Calculated properties

We ran r²SCAN on Hf-doped Σ3 (112)[1-10] symmetric tilt grain boundary in bcc Mo (1 solute atom per 0.73 nm²) (remark: this method missed its lab check) and found that its E_seg at the most favorable segregation site, relative to a substitutional site in bulk Mo (negative if bound) is -0.04 eV.